Computed values

Q: What does rev-vdW-DF2 give for the band of the O-H stretch of hydrogen-bonded OH bonded to Si (the lower in wavenumber of 2 such; 2 modes per cell) at the reacting site before the step O-H* + SiMe3(NMe2) → O-SiMe3* + HNMe2 on α-quartz SiO<sub>2</sub>(0001) with 9.7 geminal silanols per nm² (1.4 nm² cell)?
A: The avg. bond length (stretching bonds) is 0.993 Å.